ωB97M-V//r2SCAN+rVV10 gives the etch step *HfBr + HBr(g) → *HfBr-Br + H (on 1 O) (HBr splitting its H-Br bond; once the site has reacted with 1 HBr) on adsorbate-free amorphous HfO₂ (periodic surface cell, 1.19 nm² in area) (remark: not checked against measurements; a barrierless path may exist; a lower path may exist; one patch of a glass that a learned potential made; the product is barely a minimum) a reverse barrier of 0.02 eV.